Computed values

r2SCAN+SOC gives Sn_Al in MoSi2-type Au₂Al (1 in 16) a ΔE_sub of 1.4 eV.

HSE06+D3(BJ) gives Bi substituting for Sb (next to 6 Te) in Sb4S3SeTe2 in Cm (1 in 12) a ΔE_sub of -0.2 eV.